{"formula": "Ti on Se's site in free-standing monolayer 2H-WSe2", "xc": "rev-vdW-DF2", "remark": "not checked against measurements", "formation energy when neutral (from hcp Ti and solid Se) [eV]": 2.76}
{"formula": "In on S's site in free-standing monolayer 2H-WS2", "xc": "r2SCAN+rVV10", "remark": "not checked against measurements", "formation energy when neutral (from solid In and α-S) [eV]": 3.42}
{"formula": "N on an outer site of S in free-standing monolayer TiS3", "xc": "r2SCAN+rVV10", "remark": "a lower bound, as the guest's own compounds aren't counted; not checked against measurements", "formation energy when neutral (Ti-rich, with N from N2 gas) [eV]": 0.23, "formation energy when neutral (S-rich, with N from N2 gas) [eV]": 1.72}
{"formula": "I on Se's site in free-standing monolayer 2H-MoSe2", "xc": "rev-vdW-DF2", "remark": "not checked against measurements", "formation energy when neutral (from solid I and solid Se) [eV]": 1.98}
{"formula": "CH on S's site in free-standing monolayer 1T-HfS2", "xc": "rev-vdW-DF2", "remark": "depends on the cell's size; a carrier spreads over the cell; not checked against measurements", "formation energy when neutral (from graphite, H2 gas and α-S) [eV]": 3.63}
{"formula": "F on S's site in free-standing monolayer WSSe (Janus 2H)", "xc": "hybrid DFT (HSE06)", "remark": "not checked against measurements", "formation energy when neutral (from F2 gas and α-S) [eV]": 0.23}
{"formula": "Ni adatom on freestanding monolayer 1T-PtSe2", "xc": "r2SCAN+rVV10", "remark": "not checked against measurements", "formation energy when neutral (from fcc Ni) [eV]": 2.14}
{"formula": "Ni on Mo's site in free-standing monolayer 2H-MoTe2", "xc": "rev-vdW-DF2", "remark": "a lower bound, as the guest's own compounds aren't counted; not checked against measurements", "formation energy when neutral (Mo-rich, with Ni from fcc Ni) [eV]": 2.17, "formation energy when neutral (Te-rich, with Ni from fcc Ni) [eV]": 1.64}
{"formula": "Cl_Se defect in a free-standing GaSe monolayer", "xc": "hybrid DFT (HSE06)", "remark": "a lower bound, as the guest's own compounds aren't counted; not checked against measurements", "formation energy when neutral (Ga-rich, with Cl from Cl2 gas) [eV]": -0.30, "formation energy when neutral (Se-rich, with Cl from Cl2 gas) [eV]": 1.12}
{"formula": "chlorine atom replacing sulfur in a free-standing 1T-ZrS2 monolayer", "xc": "hybrid DFT (HSE06)", "remark": "depends on the cell's size; not checked against measurements", "formation energy when neutral (from Cl2 gas and α-S) [eV]": -0.12}
{"formula": "substitutional defect (OH)_S in an unsupported 2H-MoS2 monolayer", "xc": "rev-vdW-DF2", "remark": "not checked against measurements", "formation energy when neutral (from O2 gas, H2 gas and α-S) [eV]": -0.32}
{"formula": "Pb on Sn's site in free-standing monolayer 1T-SnS2", "xc": "rev-vdW-DF2", "remark": "not checked against measurements", "formation energy when neutral (from fcc Pb and α-Sn) [eV]": 1.34}
{"formula": "Au adsorbed on free-standing single-layer GaTe", "xc": "hybrid DFT (HSE06)", "remark": "the same atoms are lower as another defect; not checked against measurements", "formation energy when neutral (from fcc Au) [eV]": 1.99}
{"formula": "fluorine atom replacing selenium in a free-standing 1T-HfSe2 monolayer", "xc": "hybrid DFT (HSE06)", "remark": "depends on the cell's size; not checked against measurements", "formation energy when neutral (from F2 gas and solid Se) [eV]": -1.90}
{"formula": "Zn_In defect in a free-standing InSe monolayer", "xc": "r2SCAN+rVV10", "remark": "not checked against measurements", "formation energy when neutral (from hcp Zn and solid In) [eV]": 0.93}
{"formula": "a vacancy of Mo in free-standing monolayer MoSSe (Janus 2H)", "xc": "hybrid DFT (HSE06)", "remark": "not checked against measurements", "formation energy when neutral (from bcc Mo) [eV]": 7.09}
{"formula": "Sn_Ge in free-standing puckered monolayer GeS", "xc": "hybrid DFT (HSE06)", "remark": "a lower bound, as the guest's own compounds aren't counted; not checked against measurements", "formation energy when neutral (Ge-rich, with Sn from α-Sn) [eV]": -0.33, "formation energy when neutral (S-rich, with Sn from α-Sn) [eV]": -0.77}
{"formula": "Sb adatom on freestanding monolayer 1T-SnSe2", "xc": "r2SCAN+rVV10", "remark": "depends on the cell's size; not checked against measurements", "formation energy when neutral (from solid Sb) [eV]": 1.00}
{"formula": "h-BN (monolayer, free-standing), defect: Mo_B", "xc": "hybrid DFT (HSE06)", "remark": "depends on the cell's size; a lower bound, as the guest's own compounds aren't counted; not checked against measurements", "formation energy when neutral (B-rich, with Mo from bcc Mo) [eV]": 6.60, "formation energy when neutral (N-rich, with Mo from bcc Mo) [eV]": 3.93}
{"formula": "Sn_Si defect in a free-standing WSi2N4 monolayer", "xc": "r2SCAN+rVV10", "remark": "not checked against measurements", "formation energy when neutral (from α-Sn and diamond-structure Si) [eV]": 4.11}
{"formula": "OH occupying one sulfur site in suspended monolayer GaS", "xc": "r2SCAN+rVV10", "remark": "not checked against measurements", "formation energy when neutral (from O2 gas, H2 gas and α-S) [eV]": -0.22}
{"formula": "OH_S in free-standing monolayer 1T-PtS2", "xc": "rev-vdW-DF2", "remark": "its spin or shape changed in this method; a lower bound, as the guest's own compounds aren't counted; not checked against measurements", "formation energy when neutral (Pt-rich, with O from O2 gas and H from H2 gas) [eV]": -1.00, "formation energy when neutral (S-rich, with O from O2 gas and H from H2 gas) [eV]": -0.50}